Computed values

crystal, symmetry, system, method, remark, result, observed
ordered Ga0.5Al0.5N, "P4/mmm, no. 123", "uniaxially strained by +3% along [100], zero transverse strain", SCAN0, -, calculated E_g^dir 4.070 eV, -
ordered AgSn0.5Ge0.5As, "P1, no. 1", -, DFT (PBEsol), -, density of states N(E) averaged over approximately E_F ± 0.2 eV 0.237 states/eV per atom, -
LaNiAl4Ge2, "R-3m, no. 166", "ε_biax = +2% in the (0001) plane, all other strains zero", DFT (PBEsol), without LO-TO splitting, highest phonon wavenumber at q = 0 (without LO–TO splitting) 320 cm-1, -
ordered Hf0.75Ti0.25O2, "C2/m, no. 12", -, DFT (PBEsol), -, lowest optical phonon frequency at Γ (imaginary shown as negative) 68.65 cm-1, -
Pd3MgO6, Cmmm, -, DFT-LDA, doubtful: the gap is so narrow that the bands may be inverted, directionally averaged hole effective mass (harmonic mean) 1.388 m₀, -
Ga2AsBi, "I-42d, no. 122", -, hybrid DFT (HSE06), -, volume 27 Å³ per atom, -
LaPdZn2Si, "I4mm, no. 107", -, hybrid DFT (HSE06), -, volume 19 Å³ per atom, -
BeCd3Se4, "P-43m, no. 215", -, r2SCAN+D4, -, mean electronic dielectric constant ε_∞ 6.317; zero-frequency electronic refractive index (directional average) 2.513; linear birefringence (e-ray index minus o-ray index) 0.000, -
NbNi2In, "Fm-3m, no. 225", -, hybrid DFT (HSE06), without LO-TO splitting, highest phonon wavenumber at q = 0 (without LO–TO splitting) 195 cm-1, -
ordered Zr0.5Ti1.5N, "Imma, no. 74", -, DFT (r2SCAN), -, unit-cell edge length a 6.194 Å; b-axis lattice constant 6.999 Å; c-axis lattice parameter 7.341 Å; theoretical density 5.486 g/cm3; average distance from each atom to its closest neighbor 2.106 Å; distance from zirconium to the closest atom in its first coordination shell 2.184 Å, -
ordered GaAs0.2Sb0.8, "Imm2, no. 44", -, DFT (r2SCAN), doubtful: the gap is so narrow that the bands may be inverted, electron effective mass 0.02 m₀, -
K4Ca4BiAs3, "I4mm, no. 107", -, DFT (r2SCAN), -, theoretical density 2.946 g/cm3; average distance from each atom to its closest neighbor 3.115 Å; unit-cell edge length a 7.328 Å; c-axis lattice parameter 15.76 Å; average distance d_avg from As to the 5 nearest atoms 3.045 Å; average distance d_avg from Bi to the 5 nearest atoms 3.225 Å, -
NaLi2Se3S6, "Imm2, no. 44", -, r2SCAN+D3(BJ)-ATM, doubtful: the cell and its end members may not have kept one structure, mixing energy relative to NaLi2Se9 and NaLi2S9 in the Imm2 structure 4.960 meV/atom, -
Sc2TiO5, Cmcm, -, DFT (PBEsol), -, lowest optical phonon frequency at Γ (imaginary shown as negative) 101.2 cm-1; mean electronic dielectric constant ε_∞ 4.832; average lattice thermal conductivity at 300 K 8.378 W/mK; isotropic average of the lattice thermal conductivity tensor at 300 K in the absence of isotopic disorder 8.389 W/mK; zero-frequency electronic refractive index (directional average) 2.198, -
Ag2PbCl4, C2/m, -, DFT (r2SCAN), -, lowest optical phonon frequency at Γ (imaginary shown as negative) 23.80 cm-1; mean electronic dielectric constant ε_∞ 3.848; zero-frequency electronic refractive index (directional average) 1.962, -
Cd2Fe3Si, R-3m, "+2.4% biaxial strain in the (0001) plane, other dimensions held", DFT (r2SCAN), without LO-TO splitting, highest phonon wavenumber at q = 0 (without LO–TO splitting) 390 cm-1, -
ilmenite-type MgTiO3, -, -, hybrid DFT (HSE06), -, unit-cell edge length a 5.043 Å; c-axis lattice parameter 13.87 Å; theoretical density 3.920 g/cm3; average distance from each atom to its closest neighbor 1.896 Å; average distance d_avg from Ti to the 6 nearest atoms 1.973 Å, "a = 5.054, c = 13.905 Å (geikielite, powder, 298 K, after cooling from 890 C, X-ray diffraction), density = 3.85 g/cm³ (hexagonal, 298 K)"
ordered ReS0.5Se0.5Te, "P3m1, no. 156", -, rVV10, -, bulk modulus K 40 GPa, -
TiMoCN, "I-4m2, no. 119", -, vdW-DF3-opt1, -, density of states N(E) averaged over approximately E_F ± 0.2 eV 0.573 states/eV per atom, -
Sc2ZnIn, "Fm-3m, no. 225", fixed Sc2ZnAl cell, DFT (PBEsol), -, resistivity ρ at 300 K 28 μΩ cm, -
Ti8FeRuPd2, "I4/mmm, no. 139", -, DFT-LDA, doubtful: it includes the strain energy of another functional's geometry, heat of formation -0.4 eV per atom, -
ordered Si0.5Ge0.5, "P-6m2, no. 187", strained +2.4% in shear between [0001] and [11-20], hybrid DFT (HSE06), -, calculated E_g 0.9 eV, "Si0.5Ge0.5 (alloy, amorphous): optical gap = 1.45 eV (film, hydrogenated a-Si,Ge:H, about 50 at.% Ge, glow discharge, Tauc plot)"
La6MnZnN2, "I4/mmm, no. 139", (110) in-plane biaxial strain of +1.2%, DFT (PBEsol), without LO-TO splitting, highest phonon wavenumber at q = 0 (without LO–TO splitting) 359 cm-1, -
ordered Si0.5Sn0.5, "P-6m2, no. 187", 2 GPa, DFT (PBEsol), -, volume 26 Å³ per atom, -
CdB2SiO6, R-3, -, DFT (PBEsol), -, electron effective mass 0.57 m₀, -
MgZrGa2, "P4/mmm, no. 123", -, DFT (r2SCAN), -, unit-cell edge length a 4.222 Å; c-axis lattice parameter 4.000 Å; theoretical density 5.939 g/cm3; average distance from each atom to its closest neighbor 2.908 Å, -
NbRuSi2, "P4/nmm, no. 129", -, DFT (r2SCAN), -, heat of formation -0.4 eV per atom, -
ordered Sn0.1Si0.3Ge0.6, "Cm, no. 8", -, GFN1-xTB (tight binding), -, calculated E_g 0.2 eV, -
SrZrN2, "R-3m, no. 166", -, rev-vdW-DF2, doubtful: it includes the strain energy of another functional's geometry, heat of formation -1.6 eV per atom, -
Cu3PtNi2, "P3m1, no. 156", -, DFT (PBEsol), -, magnetic moment per atom 0.1 μB/atom, -
Y2HfIn3, "P4/mmm, no. 123", fixed Sc2HfIn3 cell, r2SCAN+SOC, -, calculated E_g 0.0 eV, -
Cd3ZnSe4, Cm, -, DFT (PBEsol), doubtful, static relative permittivity 11, -